We ran r²SCAN+rVV10 on AgCrTe2 (R3m) and found that its elastic stiffness C11 is 85.7 GPa, its elastic stiffness C12 is 33.6 GPa, its elastic stiffness C13 is 48.1 GPa, its elastic stiffness C33 is 112 GPa, its elastic stiffness C44 is 14.7 GPa and its elastic stiffness C14 is -3.5 GPa. We ran r²SCAN+rVV10 on SnBS3 (P21/c) and found that its elastic stiffness C44 is 7.1 GPa, its elastic stiffness C55 is 22.2 GPa, its elastic stiffness C66 is 10.7 GPa, its elastic stiffness C15 is 12.4 GPa, its elastic stiffness C25 is -1.1 GPa and its elastic stiffness C35 is 10.3 GPa. We ran r²SCAN+rVV10 on Sn(BF4)2 (C2/m) and found that its elastic stiffness C11 is 62.2 GPa, its elastic stiffness C12 is 20.8 GPa, its elastic stiffness C13 is 49.2 GPa, its elastic stiffness C22 is 70.4 GPa, its elastic stiffness C23 is 28.4 GPa and its elastic stiffness C33 is 115 GPa. We ran r²SCAN+rVV10 on C2H2CuN3 (P-1) and found that its elastic stiffness C11 is 36.0 GPa, its elastic stiffness C12 is 36.3 GPa, its elastic stiffness C13 is 41.9 GPa, its elastic stiffness C22 is 62.5 GPa, its elastic stiffness C23 is 62.9 GPa and its elastic stiffness C33 is 110 GPa. We ran r2SCAN on Zr2GaSn (P21/m) and found that its elastic stiffness C11 is 224 GPa, its elastic stiffness C12 is 57.3 GPa, its elastic stiffness C13 is 77.7 GPa, its elastic stiffness C22 is 197 GPa, its elastic stiffness C23 is 86.2 GPa and its elastic stiffness C33 is 160 GPa. When AlVWO6 (P-31c) is calculated with r²SCAN+U, the elastic stiffness C11 is 378 GPa, the elastic stiffness C12 is 188 GPa, the elastic stiffness C13 is 124 GPa, the elastic stiffness C33 is 267 GPa, the elastic stiffness C44 is 52.2 GPa and the elastic stiffness C15 is -35.5 GPa. We ran r²SCAN+rVV10 on BeAg2SiTe4 (I-4) and found that its elastic stiffness C11 is 73.7 GPa, its elastic stiffness C12 is 42.8 GPa, its elastic stiffness C13 is 44.8 GPa, its elastic stiffness C33 is 63.3 GPa, its elastic stiffness C44 is 25.8 GPa and its elastic stiffness C66 is 27.9 GPa. We ran r2SCAN on Zr4ON3 (Cmmm) and found that its elastic stiffness C44 is 98.8 GPa, its elastic stiffness C55 is 194 GPa and its elastic stiffness C66 is 96.1 GPa. We ran r²SCAN+U on KMoO5PCl (P4/nmm) (remark: elastically unstable) and found that its elastic stiffness C11 is 211 GPa, its elastic stiffness C12 is 23.7 GPa, its elastic stiffness C13 is 13.3 GPa, its elastic stiffness C33 is 53.4 GPa, its elastic stiffness C44 is -1.1 GPa and its elastic stiffness C66 is 24.2 GPa. When HgCd2S3 (Cmc21) is calculated with r²SCAN+rVV10, the elastic stiffness C44 is 12.9 GPa, the elastic stiffness C55 is 12.7 GPa and the elastic stiffness C66 is 14.0 GPa. We ran r2SCAN on Ni7MgP2 (I4/mmm) and found that its elastic stiffness C11 is 272 GPa, its elastic stiffness C12 is 141 GPa, its elastic stiffness C13 is 127 GPa, its elastic stiffness C33 is 272 GPa, its elastic stiffness C44 is 84.4 GPa and its elastic stiffness C66 is 92.4 GPa. We ran r²SCAN+U on PtCoLa2O6 (P2_1/c) and found that its elastic stiffness C11 is 240 GPa, its elastic stiffness C12 is 147 GPa, its elastic stiffness C13 is 138 GPa, its elastic stiffness C22 is 196 GPa, its elastic stiffness C23 is 132 GPa and its elastic stiffness C33 is 252 GPa. We ran r2SCAN on Rb3GaF6 (P-1) and found that its elastic stiffness C45 is 6.2 GPa, its elastic stiffness C46 is 1.0 GPa and its elastic stiffness C56 is 6.8 GPa. When AgPd6Rh (P4/mmm) is calculated with r2SCAN, the elastic stiffness C11 is 232 GPa, the elastic stiffness C12 is 145 GPa, the elastic stiffness C13 is 151 GPa, the elastic stiffness C33 is 228 GPa, the elastic stiffness C44 is 85.7 GPa and the elastic stiffness C66 is 85.0 GPa. When W2Hf2C3 (C2/m) is calculated with r2SCAN, the elastic stiffness C11 is 333 GPa, the elastic stiffness C12 is 129 GPa, the elastic stiffness C13 is 239 GPa, the elastic stiffness C22 is 442 GPa, the elastic stiffness C23 is 122 GPa and the elastic stiffness C33 is 487 GPa. When C7H12N6 (P-1) is calculated with r²SCAN+rVV10, the elastic stiffness C24 is 1.8 GPa, the elastic stiffness C25 is 0.1 GPa, the elastic stiffness C26 is -1.5 GPa, the elastic stiffness C34 is 16.2 GPa, the elastic stiffness C35 is -8.8 GPa and the elastic stiffness C36 is -4.4 GPa.